Computed values

compound  symmetry  theory  remark  result
α-NaFeO2-type SrHfN$_2$  -  DFT-r2SCAN  -  formation energy per atom -1.67 eV atom⁻¹
SrNiGa$_3$  I4mm, tetragonal  OFR2  -  calculated band-gap energy 0.00 eV
MnFeGa$_2$  Fm-3m, cubic  DFT-HSE06  without LO-TO splitting  highest optical phonon frequency at Γ 205 cm-1
Lu$_2$SnN  R-3m, rhombohedral  r²SCAN+D3(BJ)  -  mean atomic volume 18.7 Å³ per atom